r2SCAN+U run on CoMn3(PO4)4 in #6 finished: effective density of states for holes at room temperature = 5.3e+19 cm⁻³, energy separation to the next valence band of the same spin = 0.09 eV, depth of the opposite-spin valence-band top below the VBM = 0.17 eV
r2SCAN+rVV10 run on Na3CeNp2Te6 in C2/m finished: effective density of states for holes at room temperature = 2e+20 cm⁻³, energy separation to the next valence band of the same spin = 0.00 eV, depth of the opposite-spin valence-band top below the VBM = 0.94 eV
r2SCAN+rVV10 run on VSb2Se4 in C2/m finished: effective density of states for holes at room temperature = 9.1e+19 cm⁻³, energy separation to the next valence band of the same spin = 0.17 eV, depth of the opposite-spin valence-band top below the VBM = 0.83 eV
r2SCAN+rVV10 run on Rb3GdBr2Cl4 in C2 finished: effective density of states for holes at room temperature = 5.2e+20 cm⁻³, energy separation to the next valence band of the same spin = 0.13 eV, depth of the opposite-spin valence-band top below the VBM = 0.03 eV
r2SCAN+U+rVV10 run on RuVCl6 in #157 finished: effective density of states for holes at room temperature = 1.8e+20 cm⁻³, energy separation to the next valence band of the same spin = 0.76 eV, depth of the opposite-spin valence-band top below the VBM = 0.56 eV
r²SCAN run on Rb2KPu3O12 in #166 finished: effective density of states for holes at room temperature = 1.4e+20 cm⁻³, energy separation to the next valence band of the same spin = 0.12 eV, depth of the opposite-spin valence-band top below the VBM = 0.08 eV
r2SCAN+U run on Na2LiCrF6 in P21/c finished: effective density of states for holes at room temperature = 5.8e+20 cm⁻³, energy separation to the next valence band of the same spin = 0.00 eV, depth of the opposite-spin valence-band top below the VBM = 2.38 eV
r2SCAN+rVV10 run on Rb2UNpSe6 in #225 finished: effective density of states for holes at room temperature = 1.2e+20 cm⁻³, energy separation to the next valence band of the same spin = 0.00 eV, depth of the opposite-spin valence-band top below the VBM = 0.15 eV
r2SCAN+U run on MnCrO4 in #63 finished: effective density of states for holes at room temperature = 4.2e+19 cm⁻³, energy separation to the next valence band of the same spin = 0.22 eV, depth of the opposite-spin valence-band top below the VBM = 1.92 eV
r2SCAN+U run on MnInGaF6 in #149 finished: effective density of states for holes at room temperature = 6e+19 cm⁻³, energy separation to the next valence band of the same spin = 0.56 eV, depth of the opposite-spin valence-band top below the VBM = 0.24 eV
r2SCAN+U run on SrVMoO6 in #1 finished: effective density of states for holes at room temperature = 8.3e+20 cm⁻³, energy separation to the next valence band of the same spin = 1.92 eV, depth of the opposite-spin valence-band top below the VBM = 1.95 eV
r2SCAN+U run on Na2CoGeO4 in #7 finished: effective density of states for holes at room temperature = 6.8e+20 cm⁻³, energy separation to the next valence band of the same spin = 0.00 eV, depth of the opposite-spin valence-band top below the VBM = 0.61 eV
r2SCAN+U run on Ni2Mn3O8 in #12 finished: effective density of states for holes at room temperature = 9.3e+19 cm⁻³, energy separation to the next valence band of the same spin = 0.42 eV, depth of the opposite-spin valence-band top below the VBM = 0.11 eV
r²SCAN run on Na2Cr2PuS6 in #12 finished: effective density of states for holes at room temperature = 4.2e+20 cm⁻³, energy separation to the next valence band of the same spin = 0.09 eV, depth of the opposite-spin valence-band top below the VBM = 0.52 eV
r²SCAN run on Ag2BiZnF8 in P2/m finished: effective density of states for holes at room temperature = 3e+20 cm⁻³, energy separation to the next valence band of the same spin = 0.36 eV, depth of the opposite-spin valence-band top below the VBM = 0.43 eV
r2SCAN+U+rVV10 run on C6H20CuNiO16 in #2 finished: effective density of states for holes at room temperature = 5.3e+20 cm⁻³, energy separation to the next valence band of the same spin = 0.86 eV, depth of the opposite-spin valence-band top below the VBM = 0.33 eV
r²SCAN run on LiGdP4O12 in #15 finished: effective density of states for holes at room temperature = 9.4e+20 cm⁻³, energy separation to the next valence band of the same spin = 0.00 eV, depth of the opposite-spin valence-band top below the VBM = 0.04 eV
r2SCAN+U run on K2HgUCl6 in R3 finished: effective density of states for holes at room temperature = 2.1e+20 cm⁻³, energy separation to the next valence band of the same spin = 0.03 eV, depth of the opposite-spin valence-band top below the VBM = 0.28 eV
r2SCAN+rVV10 run on AgTcH2F8 in #2 finished: effective density of states for holes at room temperature = 1.7e+20 cm⁻³, energy separation to the next valence band of the same spin = 0.25 eV, depth of the opposite-spin valence-band top below the VBM = 0.26 eV
r2SCAN+rVV10 run on Cs2KGdI6 in Fm-3m finished: effective density of states for holes at room temperature = 3.4e+20 cm⁻³, energy separation to the next valence band of the same spin = 0.00 eV, depth of the opposite-spin valence-band top below the VBM = 0.01 eV
r2SCAN+rVV10 run on Cs3PdS2 in #167 finished: effective density of states for holes at room temperature = 3.8e+20 cm⁻³, energy separation to the next valence band of the same spin = 0.00 eV, depth of the opposite-spin valence-band top below the VBM = 0.21 eV
r2SCAN+U run on Li5Ni3Ti2O10 in P-1 finished: effective density of states for holes at room temperature = 3.1e+20 cm⁻³, energy separation to the next valence band of the same spin = 0.12 eV, depth of the opposite-spin valence-band top below the VBM = 0.63 eV
r²SCAN run on InCr5Se8 in #12 finished: effective density of states for holes at room temperature = 5.2e+19 cm⁻³, energy separation to the next valence band of the same spin = 0.12 eV, depth of the opposite-spin valence-band top below the VBM = 0.31 eV
r2SCAN+U+rVV10 run on Na3Tl3CrBr8 in #12 finished: effective density of states for holes at room temperature = 1.5e+20 cm⁻³, energy separation to the next valence band of the same spin = 0.73 eV, depth of the opposite-spin valence-band top below the VBM = 0.85 eV
r2SCAN+U run on CsSn2MoF8 in #2 finished: effective density of states for holes at room temperature = 9.5e+19 cm⁻³, energy separation to the next valence band of the same spin = 0.15 eV, depth of the opposite-spin valence-band top below the VBM = 0.15 eV
r2SCAN+U run on PbNi(SeO4)2 in #148 finished: effective density of states for holes at room temperature = 6.7e+20 cm⁻³, energy separation to the next valence band of the same spin = 0.01 eV, depth of the opposite-spin valence-band top below the VBM = 0.19 eV
r2SCAN+U run on V2O3(OH) in #6 finished: effective density of states for holes at room temperature = 3.4e+20 cm⁻³, energy separation to the next valence band of the same spin = 0.23 eV, depth of the opposite-spin valence-band top below the VBM = 2.00 eV
r2SCAN+U run on MgTi2O4 in #1 finished: effective density of states for holes at room temperature = 4.7e+20 cm⁻³, energy separation to the next valence band of the same spin = 0.01 eV, depth of the opposite-spin valence-band top below the VBM = 0.05 eV
r2SCAN+U run on Rb2Ni3F8 in #12 finished: effective density of states for holes at room temperature = 5.6e+20 cm⁻³, energy separation to the next valence band of the same spin = 0.08 eV, depth of the opposite-spin valence-band top below the VBM = 0.01 eV
r2SCAN+U+rVV10 run on MnFeCl5 in #15 finished: effective density of states for holes at room temperature = 2.1e+19 cm⁻³, energy separation to the next valence band of the same spin = 0.72 eV, depth of the opposite-spin valence-band top below the VBM = 1.13 eV
r2SCAN+U run on ScCrO4 in #20 finished: effective density of states for holes at room temperature = 3.3e+20 cm⁻³, energy separation to the next valence band of the same spin = 0.05 eV, depth of the opposite-spin valence-band top below the VBM = 2.11 eV
r2SCAN+U run on LiCrV(P2O7)2 in #1 finished: effective density of states for holes at room temperature = 5.3e+20 cm⁻³, energy separation to the next valence band of the same spin = 0.16 eV, depth of the opposite-spin valence-band top below the VBM = 0.87 eV